First-principles data

ZrIrAuIn [F-43m] by PBEsol → electronic DOS in a window of about ±0.2 eV centered on the Fermi energy 0.625 states/eV per atom, average band velocity magnitude at E<sub>F</sub> 4.722 10⁵ m/s, C<sub>11</sub> 172.0 GPa, C<sub>12</sub> 174.2 GPa, C<sub>44</sub> 55.49 GPa
ZrVRu2 [Fm-3m] by PBEsol → electronic DOS in a window of about ±0.2 eV centered on the Fermi energy 1.228 states/eV per atom, average band velocity magnitude at E<sub>F</sub> 2.387 10⁵ m/s, G<sub>Hill</sub> 66.72 GPa, E<sub>Hill</sub> 182.2 GPa, C<sub>11</sub> 318.0 GPa, C<sub>12</sub> 180.0 GPa